Task: estimate the binary-encounter-Bethe (BEB) theory on G0W0 levels//ωB97X-D3(BJ) result for gaseous ZrCl(OH) (name: chloro(hydroxo)zirconium) (remark: not checked against measurements; a ground state's spin is unsure).
Answer: maximum total electron ionization cross section σ_max 11.4 Å² and position of the maximum in the electron ionisation cross-section 67 eV

Q: What does HSE06 give for V_Zn–S_O in zincite (ZnO) (charge +1, spin 1/2, about C1 symmetry, nucleus: O with 1 S at 1.63 Å and 2 Zn at 2.09 to 2.14 Å, 1.63 Å from the atom with the most spin)?
A: The p-projected spin magnetization within the atom's PAW sphere is 0.071 electrons.